{"compound": "Ti2TaNbCo2Al10", "space_group": "I4/mmm", "method": "LDA", "density of states within about 0.4 eV of the Fermi energy [states/eV per atom]": 0.804}